Computed values

Within r2SCAN molecular dynamics, one impact of a neutral 50 eV Ar atom on clean Si(100) (p(2×2), buckled dimers) (incident at 30° from the normal, on a line that passes 0.40 Å from Si 0.7 Å below the top and 1.33 Å from Si 1.4 Å below the top, slab at 0 K) (remark: not checked against measurements; the slab is thin for this impact; one trajectory, not a mean) is found to have a kinetic energy of the reflected Ar of 6.80 eV, a share of its energy that the reflected Ar keeps of 13.6 %, an exit angle of the reflected Ar (from the normal) of 53 degrees and a scattering angle of the reflected Ar (from its incident direction) of 109 degrees. One impact of a neutral 50 eV Ar atom on pristine monoclinic HfO2(-111) (incident along the normal, aimed at a point 0.1 Å from the highest atom, which is O, on a line that passes 0.10 Å from O at the top and 1.82 Å from Hf 0.9 Å below the top, slab at 0 K) was studied in r2SCAN molecular dynamics (remark: not checked against measurements; one trajectory, not a mean), where its kinetic energy of the reflected Ar equals 1.39 eV, its share of its energy that the reflected Ar keeps equals 2.8 %, its exit angle of the reflected Ar (from the normal) equals 22 degrees and its scattering angle of the reflected Ar (from its incident direction) equals 158 degrees. One impact of a neutral 14 eV Ar atom on graphite(0001) surface (incident at 45° from the normal, on a line that passes 1.47 Å from C at the top and 0.92 Å from C at the top, slab at 0 K) was studied in r2SCAN molecular dynamics (remark: not checked against measurements; one trajectory, not a mean), where its kinetic energy of the reflected Ar equals 6.10 eV, its share of its energy that the reflected Ar keeps equals 43.5 %, its exit angle of the reflected Ar (from the normal) equals 58 degrees and its scattering angle of the reflected Ar (from its incident direction) equals 77 degrees.